Calculated properties

With HSE06 ΔSCF on r2SCAN geometries, we obtain for the O atom (of those within 4 Å) whose 1s level changes most at an O vacancy holding two H (charge 0) in amorphous form of In₂O₃ (remark: not checked against measurements; a learned potential made the glass; some sites aren't minima in HSE06; some sites include a lasting rearrangement of the glass) a site-averaged O 1s CLS (7 sites, site BE minus mean O BE in the defect-free film) of -0.04 eV, a shift in O 1s core-electron binding energy (ΔCEBE) from the O average of the film without defects, minimum of 7 sites of -0.35 eV, an O 1s binding energy minus its mean over O atoms in the defect-free film, highest of 7 sites of 0.25 eV, a 1σ spread of the O 1s core-level binding-energy shift over 7 sites of 0.23 eV, a mean shift in O 1s core-electron binding energy (ΔCEBE) across the 3 sites whose first coordination shell is 3 In, measured from the O average in the defect-free film of -0.25 eV and a mean shift in O 1s core-electron binding energy (ΔCEBE) across the 4 sites whose first coordination shell is 4 In, measured from the O average in the defect-free film of 0.11 eV.
With PBEsol ΔSCF on HSE06 geometries, we obtain for an O atom (bonded to 3 Hf at 2.04 to 2.12 Å; 1.3 Å from the defect's centre; 5.4 Å into the amorphous HfO2 from the interface) at an O vacancy (charge +2; 5.5 Å into the amorphous HfO2 from the interface) in a stack of amorphous HfO2 on amorphous In3GaZn2O8 (remark: atoms' shifts narrowly missed their lab check; one small model of the interface; includes a wider rearrangement of the stack; atoms move off their sites) an O 1s chemical shift relative to the same atom in the absence of the defect of 0.99 eV, an initial-state term of ΔEB(O 1s) relative to the same atom in the defect-free model of 0.89 eV and a final-state contribution to the O 1s core-level shift relative to the same atom without the defect of 0.10 eV.
Calculations on the O atom (of those within 4 Å) whose 1s level changes most at an O vacancy holding one H (charge -1; with two electrons trapped on metals) in amorphous In-Zn oxide (In:Zn = 2:1) with HSE06 ΔSCF on r2SCAN geometries (remark: not checked against measurements; a learned potential made the glass; without the cell's charged background, about 0.2 eV higher per unit of positive charge; most sites may ionize in a larger cell; some sites aren't minima in HSE06; some sites include a lasting rearrangement of the glass; most sites are probably less stable than at charge +1) yield a mean shift in O 1s core-electron binding energy (ΔCEBE) across the 5 sites whose first coordination shell is 4 In, measured from the O average in the defect-free film of 0.00 eV.
Calculations on a La substitutional on Zr neighboring a Cl substitutional on O (LaZr–ClO) in baddeleyite (zirconium dioxide) (charge 0, on the O site with 3 Zr at 2.05 to 2.16 Å, atom: O with 2 Zr at 1.98 to 2.14 Å and 1 La at 2.25 Å, 2.2 Å from the defect) with r2SCAN ΔSCF (remark: such values missed their lab check) yield an O 1s BE shift referenced to the same crystallographic site in the pristine host of -0.27 eV, an O 1s core-level binding energy shift relative to the average over O sites in the perfect crystal of -0.50 eV, an O 1s initial-state CLS vs. the equivalent site in defect-free bulk of -0.28 eV and a final-state term of the O 1s CLS (referenced to the equivalent site in the defect-free bulk) of 0.01 eV.